Formula; System; Method; Remark; E_seg at the most stable site, relative to a bulk RuAl interstitial site (negative = bound) [eV]
interstitial N at the Σ9 (221)[1-10] symmetric tilt grain boundary in CsCl-type RuAl; one solute atom per 0.80 nm²; RPBE; not checked against measurements; -0.65